Computed values

When strontium calcium titanium silicide (Sr2CaTi3Si3) (#193) is calculated with DFT (r2SCAN), the largest atomic magnetic moment is 1.41 μ_B, the net magnetization is 0.00 T, the absolute spin polarisation at the Fermi level is 0.00 % and the FM stabilisation energy against the most favourable competing order is -43 meV per magnetic atom.
When Ti7V2Sn2C7N (#156) is calculated with DFT (r2SCAN) (remark: the magnetic order is undecided), the largest atomic magnetic moment is 0.37 μ_B, the net magnetization is 0.05 T, the absolute spin polarisation at the Fermi level is 7 % and the FM stabilisation energy against the most favourable competing order is 0.0 meV per magnetic atom.
We ran r2SCAN+rVV10 on lead terbium magnesium iodide (Pb8Tb18MgI18) (#164) (remark: 4f moments left out; the magnetic order is undecided) and found that its largest atomic magnetic moment is 0.10 μ_B, its net magnetization is 0.01 T and its absolute spin polarisation at the Fermi level is 0.00 %.
When potassium strontium chromium phosphide (KSr5Cr8P8) (#38) is calculated with r2SCAN+rVV10, the largest atomic magnetic moment is 2.83 μ_B, the net magnetization is 0.00 T, the absolute spin polarisation at the Fermi level is 0.00 % and the FM stabilisation energy against the most favourable competing order is -186 meV per magnetic atom.
When YPa3Pt4 intermetallic (#2) is calculated with DFT (r2SCAN), the largest atomic magnetic moment is 0.21 μ_B, the net magnetization is 0.00 T, the absolute spin polarisation at the Fermi level is 0.00 % and the FM stabilisation energy against the most favourable competing order is -5 meV per magnetic atom.
We ran DFT (r2SCAN) on radium technetium oxide (RaTcO3) (#194) and found that its largest atomic magnetic moment is 1.44 μ_B, its net magnetization is 0.00 T and its FM stabilisation energy against the most favourable competing order is -273 meV per magnetic atom.
We ran DFT (r2SCAN) on Ca3Gd9Al13Si7O44N4 (#5) (remark: the magnetic order is undecided) and found that its largest atomic magnetic moment is 6.86 μ_B.
We ran DFT (r2SCAN) on NiPt2 intermetallic (#164) and found that its largest atomic magnetic moment is 1.17 μ_B, its net magnetization is 0.00 T, its absolute spin polarisation at the Fermi level is 0.00 % and its FM stabilisation energy against the most favourable competing order is -43 meV per magnetic atom.